compound & space group & case & method & result & expt. \\
\hline
NiPtCu6 & #225 & - & EAM (force field) & lowest optical-branch frequency at the BZ center (negative for an imaginary mode) 94.76 1/cm & - \\
Cu3Au-type TaIr3 & - & biaxially strained by +1.5% in the (001) plane & vdW-DF-C09 & lowest optical-branch frequency at the BZ center (negative for an imaginary mode) 118.9 1/cm & - \\
NiCu2Zn & #123 & -1.5% [001] uniaxial strain & PBE & lowest optical-branch frequency at the BZ center (negative for an imaginary mode) 159.9 1/cm & - \\
Co2GaAl & P4/mmm & - & AM05 & lowest optical-branch frequency at the BZ center (negative for an imaginary mode) 195.5 1/cm & - \\
ordered Sn0.25Ge0.375Si0.375 & #156 & - & GFN1-xTB (tight binding) & lowest optical-branch frequency at the BZ center (negative for an imaginary mode) 29.14 1/cm & - \\
Co2Cu & #139 & - & SevenNet-0 (machine-learned potential) & lowest optical-branch frequency at the BZ center (negative for an imaginary mode) 122.0 1/cm & - \\
GeHfO3 & #221 & with the lattice vectors of GeTiO3 & PBEsol & lowest optical-branch frequency at the BZ center (negative for an imaginary mode) -309.2 1/cm & - \\
ordered Al0.25Ga0.75P & #215 & with the lattice vectors of AlIn3P4 & LDA & lowest optical-branch frequency at the BZ center (negative for an imaginary mode) 108.6 1/cm & - \\
hexagonal zinc telluride & #186 & - & revPBE+D3 & lowest optical-branch frequency at the BZ center (negative for an imaginary mode) 34.97 1/cm & - \\
Ga3ScO6 & #146 & - & SevenNet-l3i5 (machine-learned potential) & lowest optical-branch frequency at the BZ center (negative for an imaginary mode) 145.4 1/cm & - \\
LiAgCl2 & #166 & -0.8% [1-100] uniaxial strain & optB88-vdW & lowest optical-branch frequency at the BZ center (negative for an imaginary mode) 81.06 1/cm & - \\
Mn2Fe2N & #65 & - & MACE-MPA-0 (machine-learned potential) & lowest optical-branch frequency at the BZ center (negative for an imaginary mode) 17.92 1/cm & - \\
wurtzite aluminum antimonide & - & biaxially strained by -3% in the (0001) plane & PBEsol & lowest optical-branch frequency at the BZ center (negative for an imaginary mode) 41.55 1/cm; average high-frequency dielectric constant 11.56; n∞ (orientational average) 3.400 & unstrained AlSb (zincblende, F-43m): electronic permittivity 10.24 (from refractive index), refractive index 3.4 (300 K) \\
Sr2TiSnO6 & #123 & under 6 GPa pressure & rigid-ion Morse (force field) & lowest optical-branch frequency at the BZ center (negative for an imaginary mode) -44.88 1/cm & - \\
CuPt-ordered In0.5Ga0.5Sb & - & biaxially strained by -1.5% in the (0001) plane & PET-OMat-S (machine-learned potential) & lowest optical-branch frequency at the BZ center (negative for an imaginary mode) 31.27 1/cm & - \\
ε-gallium telluride & #187 & - & PBE+D3(BJ) & lowest optical-branch frequency at the BZ center (negative for an imaginary mode) 20.59 1/cm & - \\